PBEsol run on BaSrMgAs2 (space group #36), at 1.5 GPa finished: volume per atom = 28.5 A^3/atom